Q: What does HSE give for the neutral V_N defect (next to 3 Sc and 3 Y) in YScN2 in P-3m1 (48-atom supercell, referenced to the pure elements) (remark: doubtful: it includes the strain energy of another functional's geometry)?
A: The E_f is 3.59 eV.